DFT results

LAK on r2SCAN geometries predicts that a Zn atom (bonded to 4 O; 3.18 Å from the defect) at interstitial H (charge -1; as H on metal; nearest metals Zn at 1.7 Å, In at 1.8 Å, Zn at 2.8 Å, In at 2.8 Å and Ga at 2.9 Å) in amorphous InGaZnO4 (remark: such values missed their lab check; a learned potential made the glass; usually not the lowest form at this charge) has a quadrupole coupling C_Q of ⁶⁷Zn of 12.6 MHz.